Au(111) (clean surface), ordered monolayer of the phosphonic acid C11H25O3P (R-PO(OH)2 → RPO3H* + ½ H2, R = undecyl), surface density 3.43 molecules per nm², 1 in each cell | r2SCAN+rVV10 on rev-vdW-DF2 geometries (remark: this kind of calculation missed its lab check; such changes were mostly too negative; without the herringbone reconstruction) | change in work function after coating (Δφ) -0.62 eV
Sc-terminated ScSi(010) with Cl at the transition state for inward diffusion, axes c < a < b, 1.7 Cl atoms/nm², between its most stable site on the surface and that 2.15 to 4.3 Å deep | rev-vdW-DF2 (remark: the saddle leads to a state with a displaced host atom) | maximal displacement magnitude among host atoms 1.97 Å | host-lattice strain energy 4.35 eV
NbN (P-6m2, no. 187), Ge replacing N | r2SCAN (remark: not checked against measurements) | defect formation energy of dissolved Ge, chemical potentials set by bulk Ge and N<sub>2</sub> 6.62 eV
GaSb-I, Co replacing Ga, q = -1, 2S = 3, no scattering by free electrons or holes | r2SCAN + T-matrix and Boltzmann transport (remark: this method missed its lab check on dopants that give free carriers; the defect's scattering is probably a little low; leaves out scattering by the defect's spin or reorientation) | defect concentration giving Δκ<sub>L</sub>/κ<sub>L</sub>,0 = −10% at 300 K 4.3e+19 per cm³ | defect concentration giving Δκ<sub>L</sub>/κ<sub>L</sub>,0 = −50% at 300 K 6.5e+20 per cm³
monoclinic (P21/c) ZrO2 with Y on 3.12% of the cation sites, Gd on 3.12% of the cation sites and compensating vacancies on 1.56% of the O sites, stress-free, one quasi-random Zr30YGdO63 cell | LDA | one third of the trace of the static dielectric tensor at fixed strain 19.1 | lowest principal static dielectric constant at constant strain 16.1 | ε<sub>2</sub>^S (static, ε<sub>1</sub>^S ≤ ε<sub>2</sub>^S ≤ ε<sub>3</sub>^S, principal values) 19.7 | largest principal low-frequency dielectric constant, clamped (fixed strain) 21.5
In-Ga-Zn oxide (amorphous, 3:1:1 metal atomic ratio), O atom (neighbours Ga at 1.80 Å (which has 4 O), In at 2.04 Å (5 O), In at 2.32 Å (6 O); 3.34 Å from the defect) at an O vacancy holding one H (charge -1; as H on metal; the missing O was bonded to 2 In and 2 Zn; nearest metals Zn at 1.7 Å, In at 2.2 Å, Zn at 2.3 Å, In at 2.6 Å and Zn at 3.7 Å) | HSE06 ΔSCF on r2SCAN geometries (remark: not checked against measurements; a learned potential made the glass; it may ionize in a larger cell; metals trap two of the electrons, and in HSE06 such forms are almost never as stable as charge +1; without the cell's charged background, about 0.2 eV higher per unit of positive charge) | O 1s XPS binding energy shift vs. the mean over O atoms in the defect-free film -0.14 eV
gaseous Nb(OEt)4, name: tetraethoxoniobium | G0W0@ωB97X-D3(BJ)//ωB97X-D3(BJ) (remark: not checked against measurements) | ionization energy of occupied level 13, counted from the highest, degenerate levels grouped 14.5 eV | ionization energy of occupied level 14, counted from the highest, degenerate levels grouped 15.3 eV | ionization energy of occupied level 15, counted from the highest, degenerate levels grouped 15.8 eV | ionization energy of occupied level 16, counted from the highest, degenerate levels grouped 16.0 eV | ionization energy of occupied level 17, counted from the highest, degenerate levels grouped 16.1 eV | ionization energy of occupied level 18, counted from the highest, degenerate levels grouped 20.0 eV
CCHCC(O)CH2CH2CC* dissociation into CCCH2CH2CO* and CCHC* on Ir(100) | harmonic transition-state theory on RPBE//rev-vdW-DF2 | log10 k<sub>fwd</sub> (s⁻¹) at 200 °C 3.1 | log10 k<sub>fwd</sub> (s⁻¹) at 300 °C 4.9 | log10 k<sub>fwd</sub> (s⁻¹) at 400 °C 6.2 | log10 k<sub>b</sub> (s⁻¹ per site, unit coverages) at 300 °C 6.4
Co (Fm-3m), free-standing 1.1 nm thick (110) film, 9 atomic layers, 300 K, current along [1-10] | r2SCAN on rescaled PBEsol geometries (remark: not checked against measurements; a lower magnetic state may have been missed) | ballistic conductance per unit width 18.5 G₀/nm | G<sub>ballistic</sub>/A 1.28 ×10¹⁵ S/m² | area-normalized ballistic conductance relative to bulk 0.987 | (σ/τ)/(σ/τ)_bulk at equal constant τ 0.936 | G↑/(G↑ + G↓) in the ballistic limit (↑ = majority spin) 48 %
bixbyite In<sub>2</sub>O<sub>3</sub> (Ia-3, no. 206), Cr<sub>i</sub> migration, path: the lowest for long-range travel, charge +3 | PBEsol (remark: depends on the cell's size; a rival form or path lies close; the supercell may bias an open shell's anisotropy; not checked against measurements) | rate of change of the diffusion barrier with equibiaxial tensile strain in the (001) plane, lowest value over orientations -250 meV/% | biaxial strain sensitivity of the activation energy for migration, (001) plane, tension positive, signed maximum over orientations 81 meV/% | smallest signed change in migration barrier per unit tensile strain over all orientations, uniaxial stress along [110] -134 meV/% | (∂E<sub>m</sub>/∂ε)_max over orientations, uniaxial stress along [110], tension positive 138 meV/%
fluorinated monoclinic HfO<sub>2</sub>(-111) surface (18.3 F/nm²), C atom (bonded to 3 H and C; C-C 1.54 Å; one of 2 alike) of intact adsorbed AlEt3, surface coverage 0.76 nm⁻² | PBEsol ΔSCF on r2SCAN+rVV10 geometries (remark: its lab check passed, but had no case like this; the surface is metastable, as it has a lower form; partly dissociated, with a bond stretched by over 18%; a bond of the surface opens) | C 1s core-level binding energy (CLBE, from the surface's pre-adsorption vacuum level, aligned to one measured peak) 290.30 eV
alpha-Al2O3 (R-3c), Ca on Al's site next to F on O's site, charge 0, atom: Ca with 5 O at 2.06 to 2.28 Å and 1 F at 2.09 Å, part of the defect | HSE06 ΔSCF on r2SCAN geometries (remark: such values missed their lab check, which had only other elements) | Ca 2p core-level shift with respect to Ca_Al in the -1 charge state 0.99 eV
reaction Si3H8* → SiH3SiHSiH3* + H* on Si-terminated IrSi(011) (axes b < a < c) precovered with 4.4 PF3 per nm², A = 1.57 nm² | optB88-vdW//rev-vdW-DF2 (remark: the same calculation in rev-vdW-DF2 missed its lab check on clean surfaces' barriers; it binds differently on the clean surface; the clean surface's value is doubtful) | transition-state destabilisation relative to the clean surface, both energies referenced to the gas (positive = less stable) 1.38 eV
the gas-phase ligand exchange InH2Cl + SiH4 → InH3 + SiH3Cl | r2SCAN-D4//ωB97X-D3(BJ) (remark: not checked against measurements) | enthalpy of reaction at 298 K 40.9 kJ/mol
gaseous ReO3H, name: hydridotrioxorhenium | binary-encounter-Bethe (BEB) theory on Hartree-Fock orbitals with an ωB97M-V threshold (remark: not checked against measurements) | electron-impact total ionization cross section (TICS) at 15 eV 0.418 Å² | electron-impact total ionization cross section (TICS) at 20 eV 1.77 Å² | electron-impact total ionization cross section (TICS) at 30 eV 4.39 Å²
2H-AlN, complex formed by Li replacing Al and S replacing N, net charge 0, electron spin 1/2, roughly Cs local symmetry | PBEsol on HSE06 geometries | total aluminum spin population 0.02 electrons | total lithium spin population 0.03 electrons | total nitrogen spin population 0.91 electrons | total sulfur spin population 0.04 electrons
intermediate in the aqueous oxidation of the Si-Si bond of SiH3-SiH3 (a cluster model of silicon) by H2O2, 6 further explicit waters, etchant at 1 mol/L, multistep oxidation; at this point: adduct | B3LYP-D4/C-PCM | d(Si–Si) for the bond to the leaving group 2.363 Å | silicon–oxygen distance in the new bond 2.025 Å | bond angle between the newly attached and departing groups 85 °
Ir interstitial in a-Ga<sub>2</sub>O<sub>3</sub>, E<sub>F</sub> halfway between the valence and conduction band edges | PBEsol on r2SCAN geometries (remark: not checked against measurements; a learned potential made the glass) | energetically favoured charge state 3 e
a-SiO_x with x = 1.5 (simulation cell: Si<sub>44</sub>O<sub>66</sub>), reaction Si-O + NH3 → Si-NH2 + H-O of one molecule with one Si-O bond, one site chosen for a low TS energy: bond length 1.64 Å, Si under attack bound to 3 O and 1 Si, departing O bound to 2 Si, ∠Si–O–Si = 141° | PBE0-D3(BJ) on r2SCAN+rVV10 geometries (remark: not checked against measurements; the glass is a bond-switching model) | pre-reaction complex (PRC) formation energy from the free gas molecule and the empty glass host -0.49 eV
Cl_i in the interfacial region of Si<sub>4</sub>O<sub>5</sub>N<sub>2</sub> on Si(001), 0.1 Å into the Si from interface 2, bonded to 1 Si at charge +1, bonded to 1 Si at charge -1 | TASK (remark: one site in one model; shallow levels aren't counted; includes a wider rearrangement of the stack; the defect moves or rebonds away from this site) | stable charge state q for E<sub>F</sub> = E<sub>V</sub> (Si) 1 e | stable defect charge at the n-type limit of the Si gap (E<sub>F</sub> = E<sub>CBM</sub>) -1 e
clean TiN(100), one impact of a neutral 5 eV F atom, normal incidence, impact parameter 1.08 Å to a topmost N and 1.12 Å to Ti at 0.2 Å below the top, T = 0 K, at maximum force on the projectile | RPBE on r2SCAN geometries (remark: not checked against measurements; one trajectory, not a mean) | potential energy relative to the slab at rest and the projectile at infinity 2.71 eV
amorphous In-Ga-O with In:Ga = 3:1, In atom (bonded to 5 O; 2.75 Å from the defect) at interstitial H (charge +1; as a hydroxyl; nearest metals Ga at 2.4 Å, In at 2.6 Å, In at 2.7 Å, In at 2.8 Å and In at 3.1 Å) | HSE06 on r2SCAN geometries (remark: such values missed their lab check, which had only other elements; a learned potential made the glass) | ¹¹⁵In nuclear quadrupole coupling constant (C_Q) 247 MHz
β-Ga<sub>2</sub>O<sub>3</sub>, complex formed by Mg replacing Ga and Si replacing Ga, charge 0, on the Ga site with 6 O at 1.94 to 2.07 Å and the Ga site with 4 O at 1.84 to 1.87 Å, atom: Mg with 6 O at 2.00 to 2.12 Å, part of the defect | r2SCAN | ground-state q<sub>Bader</sub>(Mg) 1.69 e
zinc-blende SiGe (F-43m), interstitial Cu, an ordered alloy, net spin 0 μB at charge +1 and 1 μB at charge 0 | r2SCAN (remark: this method missed its lab check) | (+/0) charge transition level above the VBM 0.56 eV | (+/0) charge transition level below the CBM 0.21 eV
CsCl-type NiAl Σ3 (111)[1-10] symmetric tilt boundary with Ta replacing Al, 1.76 solute atoms/nm² | PBEsol + Landauer transport (remark: the same calculation in r2SCAN missed its lab check on pure metals' clean boundaries; may not be converged) | change in specific resistance relative to the clean grain boundary 0.547 fΩ m² | RA product 1.23 fΩ m² | mean electron reflectivity 57.1 % | area-normalized Landauer conductance 0.4655 ×10¹⁵ S/m²
wurtzite GaN (P63mc), S on N's site next to a vacancy of Ga, charge -2, Cs symmetry, local vibrational mode: the highest of 4, mainly a stretch of Ga-S, in a phonon gap | RPBE at r2SCAN's lattice (remark: its lab check passed, but had no case like this) | ω<sub>harm</sub> 397 cm-1
monoclinic β polymorph of Ga<sub>2</sub>O<sub>3</sub> (C2/m) with Ga-site Bi doping (site fraction 4.17%, dopant density 1.6×10²¹/cm³), periodically repeated neutral dopants, site with 6 O neighbors and point symmetry m, r2SCAN lattice constants of the pristine host, no SOC | HSE06 on r2SCAN geometries (remark: not checked against measurements; one dopant per cell can't show mixed charge states) | free carriers per dopant in the host bands 0.00
an O vacancy with added N near the interface of amorphous HfO2 on amorphous SiO2 (model 2), 1.0 Å into the amorphous HfO2 from interface 1 | TASK (remark: one site in one model; a metastable level in HSE06; the same calculation in HSE06 missed its lab check) | +2/+1 trap level above the valence band edge of amorphous HfO<sub>2</sub> 1.89 eV | +1/0 trap level above the valence band edge of amorphous HfO<sub>2</sub> 0.60 eV
first TS of aqueous H<sub>2</sub>O<sub>2</sub>-mediated Si-Si bond oxidation in the silicon model cluster SiH<sub>2</sub>(SiH<sub>3</sub>)-SiH<sub>3</sub>, 4 further explicit waters, etchant at 1 mol/L, multistep oxidation; at this point: Si-O forms and 2 H transfers | B3LYP-D4/C-PCM | d(Si–Si) for the bond to the leaving group 2.359 Å | imaginary-mode frequency ν<sub>i</sub> (magnitude) 665 cm-1
amorphous Si<sub>3</sub>N<sub>4</sub> with F and NH surface densities of 4.3 and 4.3 nm⁻², respectively, etch step (*N)3SiF + CH3F(g) → (*N)2SiF2 + *N(CH3) (CH3F breaking the Si-N back bond), at the Si atom initially bonded to one F (1.58 Å) and three N (1.73, 1.77, 1.80 Å), 1.80 Å bond cleaved, 1.16 nm² surface cell | rev-vdW-DF2//r2SCAN+rVV10 (remark: not checked against measurements; one patch of a glass that a learned potential made; one site of one small amorphous model; the surface is metastable, as it has a lower form) | pre-reaction adsorption energy (negative = favorable) -0.37 eV
amorphous ZrO<sub>2</sub> on an amorphous Al<sub>2</sub>O<sub>3</sub> substrate, Al atom (bonded to 4 O at 1.76 to 1.82 Å; 2.7 Å from the defect's centre; 3.1 Å into the amorphous Al2O3 from the interface) at an O vacancy (charge +2; 4.2 Å into the amorphous Al2O3 from the interface) in a stack | r2SCAN ΔSCF on HSE06 geometries (remark: atoms' shifts narrowly missed their lab check; one small model of the interface; includes a wider rearrangement of the stack; the frozen core made Al's shifts 12% off in test molecules) | aluminum 2p binding energy minus its average over the interior of the amorphous Al<sub>2</sub>O<sub>3</sub> lacking the defect 0.23 eV
wurtzite ZnO (P6<sub>3</sub>mc, no. 186), complex formed by Ag replacing Zn and N replacing O, charge -1, C3v symmetry, atom: the defect's N, with 3 Zn and 1 Ag as neighbours | r2SCAN | ω<sub>E</sub> (stiffest axis, all other atoms clamped) 590 cm-1 | second-highest vibrational wavenumber from the single-atom partial Hessian (all other atoms frozen) 590 cm-1 | Einstein wavenumber along the softest principal axis (all other atoms fixed) 418 cm-1